DFT results

* As2GaSe3Y6 in C2/m: r²SCAN Drude plasma frequency 3.03 eV, √⟨v_F²⟩ 5.71 ×10⁵ m/s, ρλ 32.6 ×10⁻¹⁶ Ω m², lowest Drude plasma frequency 2.77 eV, Drude plasma energy (maximum over directions) 3.18 eV, figure of merit ρλ along the optimal transport axis 29.0 ×10⁻¹⁶ Ω m²